Nb [Fm-3m] / ADP (force field) / ΔE vs. BCC 171.6 meV/atom
hcp Fe [P63/mmc] / LDA (remark: doubtful) / ΔE vs. BCC -184.4 meV/atom
In [Fm3̄m] / SevenNet-l3i5 (machine-learned potential) / ΔE vs. BCC -8.71 meV/atom
fcc Cs / MACE-MPA-0 (machine-learned potential) / ΔE vs. BCC 0.07 meV/atom